DD-RSH-CAM run on Zn4SeS3 (space group P-43m), Ba on Zn's site, an ordered alloy finished: nearest-neighbor Ba-S distance (charge state +1) = 2.86 angstrom, Ba dopant offset from the lattice site at q = +1 = 0.58 angstrom, nearest-neighbor Ba-S distance (charge state 0) = 2.84 angstrom, Ba dopant offset from the lattice site at q = 0 = 0.29 angstrom